{"formula": "PtSi(001)/Si(001) interface with interstitial F", "case": "0.84·10¹⁴ at./cm²", "xc": "DFT-HSE06", "remark": "another sort of site lies lower; an idealized interface; the same calculation in r2SCAN failed its lab check", "barrier height for electrons (Φ_B,n) [eV]": 0.93, "p-type Schottky barrier height [eV]": 0.22}
{"formula": "NaRhO2 (0001) grown on InPS4 (100)", "xc": "r2SCAN+rVV10", "separation work [J m-2]": 0.68, "minimum atom–atom distance between film and substrate [Å]": 2.86, "interface dipole potential [eV]": -3.10}
{"formula": "I4/mmm WSi2(001) on Cmcm CaSO4(010)", "xc": "r2SCAN+rVV10", "minimum atom–atom distance between film and substrate [Å]": 1.97, "interface dipole potential [eV]": 1.22}
{"formula": "NbIr3 (110) grown on AuSn (0001)", "xc": "r2SCAN+rVV10", "separation work [J m-2]": 3.46, "minimum atom–atom distance between film and substrate [Å]": 2.60, "V_CPD [eV]": 0.36}
{"formula": "In0.6875Al0.3125As0.25P0.75/InP on InP(110)", "xc": "HSE06 with spin–orbit coupling", "conduction band offset (InP relative to In0.6875Al0.3125As0.25P0.75) [eV]": -0.218, "valence band offset (In0.6875Al0.3125As0.25P0.75 relative to InP) [eV]": 0.027, "calculated band gap of In0.6875Al0.3125As0.25P0.75 [eV]": 1.576, "calculated band gap of InP [eV]": 1.384}
{"formula": "I4/mmm Ca4P2O(001) on Fm-3m CsH(100)", "xc": "r2SCAN+rVV10", "separation work [J m-2]": 0.78, "minimum atom–atom distance between film and substrate [Å]": 2.41, "interface dipole potential [eV]": 2.20}
{"formula": "Pd3B on CdS(0001)", "xc": "DFT-r2SCAN", "specific interfacial energy [J m-2]": 0.89}
{"formula": "film of K2SnCl6 (110) on B (11-20)", "xc": "r2SCAN+rVV10 with HSE06 band edges", "valence band offset (K2SnCl6 relative to B) [eV]": -3.87, "conduction band offset (K2SnCl6 relative to B) [eV]": -2.22}
{"formula": "Th (100) grown on Zr3GeO8 (001)", "xc": "r2SCAN+rVV10", "minimum atom–atom distance between film and substrate [Å]": 2.37, "interface dipole potential [eV]": -0.93}
{"formula": "PrMg2 (100) grown on InPS4 (100)", "xc": "r2SCAN+rVV10", "remark": "this method failed a lab check: work of separation", "separation work [J m-2]": 1.90}
{"formula": "a-HfO2 covered by Pb3Pt", "xc": "r2SCAN with HSE06 band edges", "remark": "a learned potential made the glass; doubtful", "hole barrier height [eV]": 3.669}
{"formula": "P-3m1 La2O2S(0001) on Fm-3m PbTe(111)", "xc": "r2SCAN+rVV10", "separation work [J m-2]": 0.31, "minimum atom–atom distance between film and substrate [Å]": 2.62, "interface dipole potential [eV]": -0.45}
{"formula": "P42/mnm CrO2(110) on Fm-3m Fe3Si(110)", "xc": "r2SCAN+rVV10", "separation work [J m-2]": 3.27, "minimum atom–atom distance between film and substrate [Å]": 1.71, "V_CPD [eV]": 1.23}
{"formula": "crystalline MoN on amorphous ZrO2 with 4.5 O/nm² between them", "xc": "DFT-r2SCAN", "remark": "a learned potential made the glass; this method failed its lab check", "metal gate effective work function [eV]": 4.928}
{"formula": "NbIr3 (111) grown on PtTe2 (0001)", "xc": "r2SCAN+rVV10", "separation work [J m-2]": 1.90, "minimum atom–atom distance between film and substrate [Å]": 2.59, "V_CPD [eV]": 0.95}
{"formula": "a-Al0.8Ca0.2O0.85N0.37/4H-SiC gate stack", "xc": "dielectric-dependent PBE0", "remark": "a learned potential made the glass", "calculated band gap of the dielectric [eV]": 5.005}